DFT results

SC16 copper(I) chloride, CB electrons by HSE06 + spin-orbit coupling => S (900 K, doping 1e+18 cm⁻³) -482 μV K⁻¹, S (900 K, doping 1e+19 cm⁻³) -288 μV K⁻¹, S (900 K, doping 1e+20 cm⁻³) -118 μV K⁻¹
A15 V3Ir by PBEsol + spin-orbit coupling => electron-phonon interaction constant λel-ph 0.34, proportion of the total e-ph coupling strength λ carried by the three lowest-lying branches 10 %, Tc 0.00 K, anisotropic superconducting transition temperature 0.11 K, phonon-enhanced Sommerfeld coefficient 7.7 mJ/(K² mol of formula units), spin-summed density of states at the Fermi energy 0.61 per eV per atom [expt.: superconducting temperature 1.7 K (A15)]